Within r2SCAN+U+rVV10, BaGeO₃ (barium metagermanate) (P6₃mc, No. 186) (spin polarisation off) is found to have a computed smallest direct gap of 4.55 eV. Within DFT-HSE06, Tl₂CuMoF₆ (Fm3̄m, No. 225) is found to have an average volume per atom of 16.2 Å³ per atom. CsAuO (Cmcm) was studied in DFT-HSE06, where its computed smallest direct gap equals 2.71 eV. Within DFT (LDA), Pb₃(PF₆)F₅ (P1, No. 1) is found to have a formation energy from the elements of -2.68 eV atom⁻¹. orthorhombic monobasic potassium phosphate was studied in DFT-r2SCAN, where its formation energy from the elements equals -1.96 eV atom⁻¹. Experiment gives KH2PO4 (I-42d) a formation enthalpy of -375 kcal/mol. Within DFT-r2SCAN, KCuH2 (Fddd) is found to have an average volume per atom of 15.8 Å³ per atom. Within r2SCAN+U, Ni₃Pt₄O₈ (P1̄, No. 2) is found to have a formation energy from the elements of -0.78 eV atom⁻¹. Within r2SCAN+U, AgMoF8 (I-4m2) is found to have an average volume per atom of 13.6 Å³ per atom.